First-principles data

LDA predicts that Pb4CdTe2Se3 (Cm) (remark: doubtful: it includes the strain energy of another functional's geometry) has a formation enthalpy of -0.38 eV/atom.